Within harmonic transition-state theory on optB88-vdW//rev-vdW-DF2, the surface reaction Mo(N(CH3)2)4(a) → Mo(CH3NCH2)(N(CH3)2)3(a) + H(a) on Mo(321) with a preadsorbed CH3 density of 5.4 nm⁻² (cell cross-section 1.67 nm^2) (remark: the same calculation in rev-vdW-DF2 missed its lab check on clean surfaces' barriers; the layer rearranges into a higher form than its reference, and a lower one may exist; the search may have missed a lower arrangement of the layer; may be too fast, as any rise to the separated fragments isn't counted) is found to have a log10 of the forward rate coefficient in s⁻¹ at 200 °C of 7.5, a log10 of the forward rate coefficient in s⁻¹ at 300 °C of 8.6, a log10 of the forward rate coefficient in s⁻¹ at 400 °C of 9.3 and a log10(reaction probability per collision from the gas) at 300 °C, site blocking by the layer ignored of 0.0.

Within r2SCAN-D4//ωB97X-D3(BJ), the product complex for the gas-phase ligand-exchange reaction MoBr4 + SiH2I2 → MoBr3I + SiH2BrI (triplet state) (remark: not checked against measurements) is found to have an enthalpy at 298 K with respect to the infinitely separated reactants of -9.5 kJ mol⁻¹.

The reaction Hf-O + NH3 → Hf-NH2 + H-O of one molecule with one Hf-O bond in amorphous-phase HfAl2O5 (unreacted network without the molecule, at one low-product-energy Hf–O bond of 1.96 Å, attacked Hf with 6 O neighbours, leaving O with 2 Hf neighbours, bond angle 139° to it at the leaving O) was studied in r2SCAN+rVV10 (remark: a learned potential made the glass), where its net atomic charge on the attacked Hf (Bader) equals 2.63 e and its leaving O Bader charge equals -1.24 e.

Within HSE06 on r2SCAN geometries, an O atom (bonded to 1 Ga and 2 Zn; 3.95 Å from the defect) at an O vacancy (charge 0; the missing O was bonded to 3 Ga; nearest metals Ga at 1.6 Å, Ga at 1.7 Å, Ga at 2.4 Å, Zn at 3.0 Å and Zn at 3.4 Å) in a-Ga-Zn-O (cation ratio Ga:Zn = 1:1) (remark: such values missed their lab check; a learned potential made the glass) is found to have a C_Q(¹⁷O) of 4.97 MHz.

Within HSE06, a complex of Si substituting for Ga and Li substituting for Zn in InGaZnO4 (indium gallium zinc oxide) (space group P2/m, #10) (cation-ordered structure, total magnetic moment 1 μB for q = +1 and 0 μB for q = 0) (remark: from an extrapolated curve; such barriers missed their lab check, and real ones can be far lower) is found to have an Eb (Marcus), electron capture, q = +1 of 0.29 eV, a classical barrier for hole capture at charge state 0 (configuration-coordinate diagram) of 0.18 eV and a Marcus barrier height for hole trapping at the defect with charge 0 of 0.16 eV.

Within DD-PBE0 on HSE06 geometries, a complex of an O vacancy and Si substituting for Hf in HfZrO4 (hafnium zirconium oxide) (space group Pc, #7) (polar orthorhombic phase, Hf and Zr in alternate (001) planes, charge -1, spin 1/2, on the O site with 2 Hf and 1 Zr at a mean 2.11 Å, about C1 symmetry, nucleus: Zr with 7 O at 2.09 to 2.29 Å, 3.12 Å from the atom with the most spin) (remark: the isotropic part lacks core polarization) is found to have a ⁹¹Zr anisotropic hyperfine coupling constant b (A∥ = a + 2b) of -4.07 MHz.

Within rev-vdW-DF2, W substituting for one Ti atom at a depth of 0.4 Å in Si/Ti-terminated TiSi(210) (b < c < a setting) (remark: not fully relaxed) is found to have a z(W) − z(top atoms of clean surface) of -0.62 Å, a deviation of the tungsten atom from the regular lattice position of 0.21 Å, a nearest-neighbor W–Si distance of 2.42 Å, a nearest-neighbor W–Ti distance of 2.74 Å, a Bader charge of the tungsten atom of -0.04 e and a maximum displacement of the host atoms of 0.09 Å.

Ru at the Ir/TaN coincidence phase boundary, (111) plane of Ir against the Ta-terminated (0001) plane of WC-type TaN (substitution at the most open Ir site, coverage one solute per 1.02 nm², 16 and 13 surface cells matched, relative rotation 13.9°, TaN strained 2.7% and 2.7%) was studied in r2SCAN (remark: not checked against measurements; an idealized interface, with no sites tried inside the TaN), where its E_seg relative to a substitutional site in bulk Ir (negative if bound) equals 0.28 eV.

Within HISS, a complex of an O vacancy and N substituting for O in β-Ga2O3 (space group C2/m, #12) (3-fold Ga-coordinated O site (mean distance 1.91 Å) and 4-fold Ga-coordinated O site (mean distance 2.01 Å), total magnetic moment 0 μB for q = +1 and 1 μB for q = 0, metastable configuration for q = +1) (remark: one charge is never the lowest (negative U); one vibration describes it poorly; the host also self-traps holes; such barriers missed their lab check, and real ones can be far lower) is found to have a classical barrier for hole capture at charge state 0 (configuration-coordinate diagram) of 1.36 eV.

Within RPBE on r2SCAN geometries, Mn on N's site in TiTaN2 (space group I41/amd) (an ordered alloy) (remark: not checked against measurements) is found to have a defect formation energy of dissolved Mn, chemical potentials set by bulk Mn and N2 of 5.40 eV.

An N atom (in C3H8N; bonded to 2 C, and to Ti of the surface) of reacted Ti(NEtMe)4 (split into C9H24N3Ti (on Si and Ti) and C3H8N (on Ti)) on clean (001)-oriented C54 TiSi2 surface (adsorbate coverage of 0.64 per nm²) was studied in PBEsol ΔSCF on r2SCAN+rVV10 geometries (remark: not checked against measurements; the thin slab distorts; the surface is metastable, as it has a lower form; other products may be lower), where its core-level N 1s binding-energy shift (relative to N bonded to 2 C and Ti in gaseous Ti(NEtMe)4, after adding the adsorbate-free surface's work function) equals -1.22 eV.

An O atom (bonded to 1 Ga and 2 Zn at 1.82 to 2.10 Å) in a-Ga-Zn-O (cation ratio Ga:Zn = 1:2) (non-defective cell, melt-quench realization 3) was studied in r2SCAN (remark: such values missed their lab check; a learned potential made the glass), where its C_Q(¹⁷O) equals -4.83 MHz and its asymmetry parameter of the nuclear quadrupole interaction equals 0.85.

Cu substituting for Si in IrSi (iridium silicide) (space group Pnma, #62) was studied in optB86b-vdW on r2SCAN geometries (remark: not checked against measurements), where its heat of solution of copper (references: bulk Cu and bulk Si) equals 2.52 eV.

Mn substituting for Rh in intermetallic RhAl (space group Pm-3m, #221) was studied in PBEsol on r2SCAN geometries (remark: not checked against measurements), where its heat of solution of manganese (references: bulk Mn and bulk Rh) equals 1.55 eV.

Within ωB97X-D3(BJ), gaseous WO(CH3O)2F2 is found to have a dipole moment of 3.63 D.

Within ωB97M-V//r2SCAN+rVV10, XeF2/m-HfO2(001) (clean surface) (coverage 0.95 per nm², reacted: split into Xe (on Hf) and 2 × F (on Hf), 2 Xe-F bonds opened) (remark: not checked against measurements; the surface is metastable, as it has a lower form; other products may be lower) is found to have an adsorption energy of the reacted state relative to the gas-phase molecule (negative if exothermic) of -5.06 eV.